{"compound": "otherwise H-passivated Si(001)-(2 × 1) surface", "system": "reaction SiF4(g) → SiF3* + F* (dissociative adsorption) at the two atoms of one dimer (bare Si and bare Si), periodic cell with a 2.36 nm² cross section", "method": "rev-vdW-DF2//r2SCAN+rVV10", "remark": "not checked against measurements", "initial-state adsorption energy ΔE_ads (negative if energetically favourable) [eV]": -0.24, "ΔE from reactants at infinite separation to product [eV]": -1.88}